DFT results

* intermetallic Zn2Ga2Al3(100) slab (#12), t_film = 5.7 Å: r²SCAN+SOC electron work function 4.3 eV
* intermetallic RhPt2, (001)-cut slab, thickness ~12 Å, Ni replacing the outermost Pt atoms: DFT (r2SCAN) (remark: doubtful) electron work function 4.8 eV
* HfZrCoAs, (100) film, about 10 Å thick (on the ordered crystal's own axes), with Bi for the outermost As: DFT (PBEsol) electron work function 4.1 eV
* intermetallic ScZnIn(11-20) slab (#186), t_film = 8.9 Å: hybrid DFT (HSE06) electron work function 4.4 eV
* zirconium indium antimonide (ZrInSb2) (#38), (010) surface plane, t_film = 5.9 Å: AM05 electron work function 3.9 eV
* intermetallic CaMgIn(001) slab (#62), t_film = 4.4 Å: DFT (r2SCAN) electron work function 3.0 eV
* half-Heusler HfRuSb(110) slab, t_film = 17.7 Å: hybrid DFT (HSE06) electron work function 4.0 eV
* Zr2NbSe6 (C2/m), sheet, 2 layers: r²SCAN+D3(BJ) electron work function 5.2 eV
* MgLa2Al (P4/mmm), (110) surface, 8.0 Å film: hybrid DFT (HSE06) (remark: doubtful: the cells may differ in a second way, such as a distortion that only some of them made, so their differences needn't come from the stated change) electron work function 3.2 eV
* scandium nickel silicide (ScNiSi3) (#65), (100) surface plane, t_film = 7.6 Å: DFT (r2SCAN) electron work function 4.7 eV
* ThCr2Si2-type BaRh2As2(101) slab (#139), t_film = 3.8 Å: WC electron work function 4.0 eV
* lanthanum cobalt palladium phosphide (LaCoPdP2) (#129), (110) surface plane, t_film = 6.2 Å: DFT (LDA) electron work function 4.2 eV